Computed values

Task: estimate the r2SCAN ΔSCF on r2SCAN+rVV10 geometries result for an N atom (bonded to N, and to N of the surface) of intact adsorbed N2O on bare GaN(10-10) (coverage 1.01 per nm²) (remark: not checked against measurements).
Answer: ΔBE(N 1s) vs. N bonded to N in N₂O(g) -3.81 eV, N 1s initial-state shift vs N bound to N in gaseous N₂O -0.69 eV and final-state relaxation contribution to the N 1s chemical shift referenced to N bonded to N in the free N₂O molecule -3.12 eV